| formula | space group | case | functional | remark | result |
|---|---|---|---|---|---|
| InGaZnO4 | P2/m | Zn vacancy next to interstitial H, cation-ordered structure, total magnetic moment 1 μB for q = +2 and 0 μB for q = +1 | HISS | - | mass-weighted displacement ΔQ between the charge states (+2/+1) 3.30 amu^½ Å; largest displacement of an atom between the charge states (+2/+1) 0.23 Å |
| product-side complex on the gas-phase ligand-exchange pathway from MoO2F2 + Si2H6 to MoH(O)2F + SiH3SiH2F | - | S = 0 | r²SCAN-D4//ωB97X-D3(BJ) | not checked against measurements | enthalpy at 298 K relative to the separated reactants -5.0 kJ/mol |
| 4H-SiC(0001), with one H on each top Si atom | - | etch step (*C)2SiF2 + HF(g) → (*C)SiF3 + *CH (HF breaking the Si-C back bond; once the site has reacted with 1 HF), 0.98 nm² cell | HSE06-D3(BJ)//r²SCAN+rVV10 | on the hexagonally stacked one of this polytype's two terraces | calculated gap of the thin slab with its surface states (before the step) 3.38 eV; highest occupied level of the slab (before the step, relative to vacuum) -6.77 eV; lowest unoccupied level of the slab (before the step, relative to vacuum) -3.40 eV; calculated gap of the thin slab with its surface states (at the transition state) 3.35 eV |
| gaseous Ru(OAc) | - | name: (acetato)ruthenium | B2GP-PLYP-D3(BJ)//ωB97X-D3(BJ) | - | electronic energy of the doublet relative to the quartet 0.49 eV |
| BF2-OSi(OH)3 + HF2⁻ reaction in water (B–O cleavage, borosilicate glass cluster model) | - | with 3 extra explicit water molecules and 1 M etchant, via an associative route | PBE0-D3(BJ)/SMD//B3LYP-D4 | this method missed its lab check | Gibbs energy of the intermediate relative to the separated reactants (adduct, 25 °C) -67.7 kJ/mol; Gibbs energy of the product complex relative to the separated reactants (25 °C) -80.0 kJ/mol |
| non-crystalline In–Ga–Zn oxide with [In]:[Ga]:[Zn] = 3:1:1 | - | In atom (bonded to 6 O; 3.78 Å from the defect) at interstitial H (charge -1; as a hydroxyl; nearest metals Ga at 2.5 Å, In at 2.7 Å, In at 3.0 Å, In at 3.0 Å and In at 3.3 Å) | r²SCAN | not checked against measurements; a learned potential made the glass; it may ionize in a larger cell; metals trap two of the electrons, and in HSE06 such forms are almost never as stable as charge +1; includes a lasting rearrangement of the glass; without the cell's charged background, about 0.2 eV higher per unit of positive charge; with the core hole its sign may differ | initial-state In 1s binding-energy shift (relative to its element's mean in the defect-free film) -0.28 eV; initial-state In 1s binding-energy shift (relative to the same atom without the defect) -0.12 eV |
| interstitial N at the Σ5 (310)[001] symmetric tilt grain boundary in fluorite NiSi2 | - | one solute atom per 0.92 nm² | GGA-PBEsol | not checked against measurements; the fracture surfaces are metastable; the cut leaves faces that lie above the crystal's plain ones | Rice-Wang change in the work of separation per solute atom (negative if embrittling) (solute left where the cleavage finds it) 0.33 eV |
| a free-standing (001) film of 12 cation layers cut from tetragonal (P42/nmc) HfO2 | - | indexed on a 3.6 × 3.6 × 5.2 Å cell, bare | r²SCAN+rVV10 | this method missed its lab check | change from the bulk in the spacing between cation layers 1 and 2 (counted from the surface, mean of both faces) 2.5 %; change from the bulk in the spacing between cation layers 2 and 3 (counted from the surface, mean of both faces) 0.7 %; change from the bulk in the spacing between cation layers 3 and 4 (counted from the surface, mean of both faces) 0.4 %; change from the bulk in the spacing between cation layers 4 and 5 (counted from the surface, mean of both faces) 0.2 %; change from the bulk in the spacing between cation layers 5 and 6 (counted from the surface, mean of both faces) 0.1 %; change from the bulk in the spacing between cation layers 6 and 7 (counted from the surface, mean of both faces) 0.1 % |
| bare Pt(111) slab | - | reaction EtOH → OEt* + H* (by O-H scission; EtOH = ethanol), A = 1.07 nm² per cell | optB88-vdW//r²SCAN+rVV10 | not checked against measurements; its electronic state is in doubt | reaction energy (from the separated reactants to the adsorbed products, with the surface annealed) 0.00 eV |
| bare W(110) surface relative to amorphous SiO2 with 4.1 OH nm⁻² | - | initial uptake of dimethylbis(methylcyclopentadienyl)hafnium with no inhibitor, P_prec = 10 Pa | transition-state theory on optB88-vdW//r²SCAN+rVV10 (no better than guessing on published processes) | r2SCAN+rVV10 missed its lab check on sticking probabilities; first steps on ideal surfaces, not a film's selectivity; one patch of a glass that a learned potential made; the slab has a lower form; this approach missed its lab check on selectivity; uptake on W(110) may be too high | log10 of the uptake rate on W(110) over that on SiO2 (150 °C) 0.0; log10 of the uptake rate on W(110) over that on SiO2 (250 °C) 0.1; log10 of the uptake rate on W(110) over that on SiO2 (350 °C) 0.4 |
| α-cristobalite SiO2(101) with 4.9 single silanols per nm² | - | band of the bend of CH bonded to two C and Hf (mixed with the bend of OH bonded to Si; the 5th highest in wavenumber of 6 such; 3 modes per cell) at the reacting site after the step O-Hf(C5H5)(NMe2)2* → O-HfH(C5H5)(NMe2)* + MeN=CH2 (earlier: HfCp(NMe2)3 binds at O-H and loses NMe2 as HNMe2), 1.6 nm² cell | r²SCAN+rVV10 | such values missed their lab check in r2SCAN+rVV10; the product may have lower forms | harmonic wavenumber of the band's lowest mode 907 cm-1; harmonic wavenumber of the band's highest mode 933 cm-1 |
| rutile SnO2 | - | N substitutional on O next to interstitial H, charge +1, spin 1/2, about Cs symmetry, nucleus: O with 1 H at 0.98 Å and 3 Sn at 2.16 to 2.24 Å, 2.72 Å from the atom with the most spin | PBEsol on HSE06 geometries | a lower, rearranged state exists | isotropic ¹⁷O hyperfine coupling a 5.06 MHz; axial ¹⁷O hyperfine coupling b (A∥ = a + 2b) -0.43 MHz; quadrupole coupling eQVzz/h of ¹⁷O -4.24 MHz; net spin on the atom (in its Voronoi cell) -0.004 electrons |
| the gas-phase dissociative electron attachment e⁻ + C3F3 → CF2⁻ + C2F | - | parent molecule: trifluoropropargyl radical | PBE0-D3(BJ)//ωB97X-D3(BJ) | not checked against measurements | thermochemical threshold energy at 0 K 4.13 eV |
| amorphous ternary oxide containing indium and gallium in a mole ratio of 1 to 2 | - | O atom (bonded to 1 In and 2 Ga; 2.72 Å from the defect) at an O vacancy holding two H (charge +2; as one H on metal and a hydroxyl; the missing O was bonded to 1 In and 2 Ga; nearest metals Ga at 1.8 Å, In at 2.1 Å, Ga at 2.2 Å, In at 3.3 Å and Ga at 3.6 Å) | HSE06 on r²SCAN geometries | such values missed their lab check; a learned potential made the glass; the structure isn't a minimum in HSE06 | quadrupole coupling C_Q of ¹⁷O 5.45 MHz |
| tetragonal P42/nmc Hf0.5Zr0.5O2 | - | polar-phase (111) in-plane lattice, ε∥ = 0%, this phase in its lowest-energy epitaxial orientation, single quasirandom Hf16Zr16O64 supercell | r²SCAN+rVV10 | - | mean Born effective charge of Hf 5.32 e; mean Born effective charge of Zr 5.40 e; mean Born effective charge of O -2.68 e |
| reaction AlBr3(C2H4)(g) + e⁻ → AlBr3⁺(g) + C2H4(g) + 2e⁻ | - | - | PBE0-D3(BJ)//ωB97X-D3(BJ) | not checked against measurements | thermochemical threshold energy at 0 K 10.84 eV |